Calculated properties

polar orthorhombic (Pca21) ZrO2 with C on 3.12% of the cation sites, stress-free, one quasi-random Zr31CO64 cell, uniform polarization reversal with the polar and spacer layers swapping roles | r2SCAN+rVV10 | average relative displacement of anions and cations on polarization reversal: 0.509 angstrom | effective charge of an anion over its travel: -1.95 e
HNEtMe adsorbed on bare monoclinic ZrO2(-111), coverage 0.75 per nm², intact | ωB97M-V//r2SCAN+rVV10 | adsorption energy E_ads (negative = exothermic): -1.67 eV
a-InGaZnO₄ cooled at a rate of 270 × 10¹² K/s, Ga atom (neighbours O at 1.82, 1.87 and 1.91 Å; H at 1.55 Å; nearest metal Ga at 3.12 Å; 1.55 Å from the defect) at an O vacancy holding one H (charge -1; as H on metal; the missing O was bonded to 1 In, 1 Ga and 2 Zn; nearest metals Ga at 1.9 Å, Zn at 2.4 Å, Zn at 2.5 Å, In at 2.9 Å and Ga at 3.4 Å) | DFT-r2SCAN (remark: not checked against measurements; a learned potential made the glass; it may ionize in a larger cell; metals trap two of the electrons, and in HSE06 such forms are almost never as stable as charge +1; without the cell's charged background, about 0.2 eV higher per unit of positive charge; with the core hole its sign may differ) | initial-state Ga 1s core-level binding energy shift relative to the Ga average in the defect-free film: 0.14 eV | initial-state chemical shift of the Ga 1s XPS binding energy from the same atom's defect-free value: -0.03 eV
fluorinated wurtzite ZnO(10-10), with 11.9 F per nm², O atom (in CHO2; bonded to C, and to Zn of the surface) of reacted HCOOH (split into CHO2 (on Zn) and H (on O)), coverage 0.75 per nm² | HSE06 ΔSCF on r2SCAN+rVV10 geometries (remark: not checked against measurements; the surface is metastable, as it has a lower form; other products may be lower) | O 1s binding energy minus that of O bonded to C in gaseous HCOOH: -0.04 eV